Simulation summary

compound & symmetry & theory & bulk modulus B$_{0}$ [GPa] \\
\hline
Li$_{12}$ZnNb$_{14}$O$_{42}$ & P1 & r2SCAN & 117 \\